{"formula": "In-Ga-Zn oxide (amorphous, 1:3:6 metal atomic ratio)", "case": "O atom (bonded to 1 In and 3 Zn; 1.89 Å from the defect) at an O vacancy holding one H (charge -1; as H on metal; the missing O was bonded to 1 In and 2 Zn; nearest metals Zn at 1.8 Å, In at 2.1 Å, Zn at 2.8 Å, Zn at 2.8 Å and Zn at 3.0 Å)", "xc": "LAK on r2SCAN geometries", "remark": "such values missed their lab check; a learned potential made the glass; it may ionize in a larger cell; metals trap two of the electrons, and in HSE06 such forms are almost never as stable as charge +1", "oxygen-17 quadrupolar coupling C_Q [MHz]": -1.78}